First-principles data

When the initial uptake of bis(cyclopentadienyl)dimethylhafnium after the inhibitor aniline (100 Pa; a layer with a one-molecule gap in each cell wherever it stays) on clean W(110) vs. a-Si3N4 bearing 4.3 NH2/nm² and 4.3 NH/nm² (under 10 Pa of precursor) is calculated with transition-state theory on optB88-vdW//r²SCAN+rVV10 (no better than guessing on published processes) (remark: r2SCAN+rVV10 missed its lab check on sticking probabilities; first steps on ideal surfaces, not a film's selectivity; one patch of a glass that a learned potential made; the limits are for a further step that takes 1 s or no time; the slab has a lower form; this approach missed its lab check on selectivity; uptake on W(110) is rough), the lower bound on log10 of the ratio of uptake rates, W(110) to Si3N4, at 150 °C is -3.3, the lower bound on log10 of the ratio of uptake rates, W(110) to Si3N4, at 250 °C is -5.3, the lower bound on log10 of the ratio of uptake rates, W(110) to Si3N4, at 350 °C is -6.6, the upper bound on log10 of the uptake-rate ratio, W(110) to Si3N4, at 150 °C is 7.0, the upper bound on log10 of the uptake-rate ratio, W(110) to Si3N4, at 250 °C is 6.9 and the upper bound on log10 of the uptake-rate ratio, W(110) to Si3N4, at 350 °C is 6.4.